Computed values

NiSi(010) (clean surface, Pnma indexing, b = shortest axis), B atom (in BF2; bonded to 2 F, and to Si of the surface) of reacted BF3 (split into BF2 (on Si) and F (on Si)), coverage = 0.89/nm2 by r2SCAN ΔSCF on r2SCAN+rVV10 geometries (remark: its lab check passed, but had no case like this; the thin slab distorts; the surface is metastable, as it has a lower form; other products may be lower) => B 1s BE (vs. E$_{F}$, one-point calibration to experiment) 191.69 eV
alpha-Nb$_{2}$C (Pnma, #62), relaxed using the r2SCAN functional, b the shortest axis and a the longest by LAK + Boltzmann transport with a constant mean free path (remark: the same calculation in r2SCAN missed its lab check) => n$_{H}$(295 K) from the magnitude of the mean Hall coefficient 0.439 ×10²² cm⁻³, Hall mobility per nm of mean free path at 295 K 3.82 cm²/(V s)
Langmuir–Hinshelwood step RuOF$_{4}$* + BH$_{2}$* → RuOF$_{3}$* + BH$_{2}$F* on Ru(0001) by optB88-vdW//rev-vdW-DF2 (remark: this method puts whole depositions too far uphill; a bond is so stretched that an adsorbate may be little more than its pieces) => ΔE$_{rxn}$ (species adsorbed separately) -1.33 eV
gas-phase ion-pair formation e⁻ + NbEtCl4 → NbCl4⁻ + C2H5⁺ + e⁻ by PBE0-D3(BJ)//ωB97X-D3(BJ) (remark: not checked against measurements) => 0 K thermochemical limit for the reaction 7.12 eV
t-Hf$_{0.5}$Zr$_{0.5}$O$_{2}$ (101) slab in vacuum (P42/nmc, 10 cation layers), clean slab, Hf and Zr on alternating planes, indexed to a 3.6 × 3.6 × 5.2 Å bulk cell by r2SCAN+rVV10 (remark: not checked against measurements) => specific surface energy (mean of both faces) 1.51 J/m2, relative energy with the bulk monoclinic (P21/c) phase set to zero 307.1 meV per cation, relative energy of the parent bulk polymorph, referenced to bulk monoclinic P21/c 94.9 meV per cation, magnitude of the vacuum-level offset between the two faces 0.02 eV
bare Si(100), with buckled dimers (p(2×2)), reaction PH3 → PH2* + H*, 1.18 nm² cell, gas at 10 Pa by transition-state theory on rev-vdW-DF2//r2SCAN+rVV10 (remark: this method missed its lab check on sticking probabilities; a by-product's leaving isn't counted; a lower path may exist; the product can fall back, so it assumes a further step that takes 1 s) => log10 of the net turnover frequency in s⁻¹ at 150 °C, neglecting competing reactions 4.6, log10 of the net turnover frequency in s⁻¹ at 250 °C, neglecting competing reactions 4.6, log10 of the net turnover frequency in s⁻¹ at 350 °C, neglecting competing reactions 2.9, log10 of the net turnover frequency in s⁻¹ at 450 °C, neglecting competing reactions 0.9
CH$_{2}$C(O)CHC(CH)O on Rh(111) with 6.0 preadsorbed CO per nm², surface cell area 1.01 nm² by optB88-vdW//rev-vdW-DF2 (remark: the same calculation in rev-vdW-DF2 missed its lab check on clean surfaces) => ΔE$_{form}$ with CH$_{4}$, H$_{2}$O and H$_{2}$ gases as the energy reference 5.76 eV, adsorption energy difference from the bare surface (positive if weaker) 0.29 eV
amorphous InGaZnO4 (cooled at 270 K/ps), In atom (bonded to 6 O at 2.10 to 2.52 Å), defect-free, quenched sample 5 by LAK on r2SCAN geometries (remark: such values missed their lab check, which had only other elements; a learned potential made the glass) => ¹¹⁵In nuclear quadrupole coupling constant (C_Q) 206 MHz
amorphous SiO$_{2}$ with 4.1 Si-CH$_{3}$ groups/nm², N atom (in a molecule with no bond to the surface; bonded to 2 C) of intact adsorbed 1,2,4-triazole, coverage = 0.69/nm2 by PBEsol ΔSCF on r2SCAN+rVV10 geometries (remark: its lab check passed, but had no case like this; one small patch, and a learned potential made the glass) => N 1s binding energy (referenced to the vacuum level of the adsorbate-free surface, calibrated to one measured line) 403.45 eV
Ga$_{2}$Cl$_{6}$ bound to hydroxylated α-Al$_{2}$O$_{3}$(0001), areal density of bridging OH 15.3/nm², intact molecule, surface coverage 0.73 nm^-2 by r2SCAN+rVV10 (remark: partly dissociated, with a bond stretched by over 18%; at best metastable, as a reacted form is lower in r2SCAN+rVV10) => net QTAIM charge of the adsorbate -0.17 e, adsorption-induced vacuum level shift 2.52 eV
gas-phase oxidative addition of SiH$_{2}$Cl$_{2}$ to Ir(acac)(CO) to give IrH(SiHCl$_{2}$)(acac)(CO), acac: acetylacetonate by ωB97X-D3(BJ) => net atomic charge of Ir in the product from Hirshfeld population analysis 0.13 e
bare CoSi2(111), ending in a Si-Co-Si trilayer, Ti atom (bonded to 4 Cl, and to Co and 2 Si of the surface) of intact adsorbed TiCl4, coverage 0.91 per nm² by r2SCAN ΔSCF on r2SCAN+rVV10 geometries (remark: not checked against measurements; at best metastable, as a reacted form is lower; less sure for a transition metal in a compound) => shift in Ti 2p3/2 core ionisation energy (binding energy plus adsorbate-free surface work function) relative to titanium attached to 4 Cl in TiCl$_{4}$ gas -4.34 eV, initial-state contribution to ΔCEBE(Ti 2p3/2) w.r.t. Ti bonded to 4 Cl in an isolated TiCl$_{4}$ molecule, with the work function φ of the adsorbate-free slab added -0.71 eV, Ti 2p3/2 binding-energy shift due to final-state effects, relative to titanium bonded to 4 chlorine atoms in gaseous TiCl$_{4}$, after adding the work function of the surface without adsorbates -3.63 eV